DFT results

rock salt barium selenide, (110) slab, 14.1-Å-thick slab; HSE06@PBE; calculated Eg^dir: 2.674 eV; vs measured: bulk BaSe (NaCl type, Fm-3m): smallest direct gap 3.66 eV (single crystal, 2 K, direct gap at X point)
HPbOBr (Pnma), (100) slab, 10.9-Å-thick slab; DFT-HSE06; calculated Eg^dir: 3.970 eV
Li₃PS₂Se₂ (Fmm2), (110) slab, 8.7-Å-thick slab; DFT-PBE; calculated Eg^dir: 2.324 eV
cubic rubidium selenide, (110) slab, 23.0-Å-thick slab; PBE0@PBE; calculated Eg^dir: 3.161 eV
MgCd₂Te₃ (P3m1), (112̄0) slab, 7.0-Å-thick slab; RPBE; calculated Eg^dir: 1.855 eV
γ-stannous fluoride (P4₁2₁2), (001) slab, 8.2-Å-thick slab; DFT-PBEsol; calculated Eg^dir: 4.207 eV
Sn2GeSiO8 (Cmm2), (100) surface, 9.6 Å film; HSE06@PBE; calculated Eg^dir: 2.648 eV
Sr2HfO4 (Pbam), (010) surface, 15.5 Å film; PBE0@PBE; calculated Eg^dir: 5.017 eV